LiRuCl6 (space group R-3); HSE (remark: not the ground state; without LO-TO splitting); top zone-centre optical mode: 359 cm-1